When the aqueous equilibrium [Zr(C2O4)2(H2O)4] ⇌ [Zr(C2O4)2(OH)(H2O)3]⁻ + H⁺ (ligand, in any protonation state: oxalate) is calculated with ωB97M-V/SMD//B3LYP-D4 with 12 explicit outer waters (remark: this method missed its lab check; the method's mean absolute error on like measurements is 1.6 log units), the dissociation constant (pKa, 25 °C) is 4.9 and the ΔrG° at 25 °C is 27.8 kJ mol⁻¹.
When an extra Tl atom in porous organosilicate glass (SiCOH) with two methyl groups to three Si (midgap Fermi level) is calculated with PBEsol on r2SCAN geometries (remark: not checked against measurements; the glass is a bond-switching model), the energetically favoured charge state is 1 e.